Computed values

ordered Cd$_{0.2}$Zn$_{0.8}$Se (R3m, #160) | DFT (r2SCAN) | electron density of states mass 0.12 m_e | effective density of conduction states at 300 K 1.1e+18 per cm³ | distance to the next conduction band 1.07 eV | hole mass 1.1 m_e | hole density of states mass 2.1 m_e | effective density of valence states at 300 K 7.7e+19 per cm³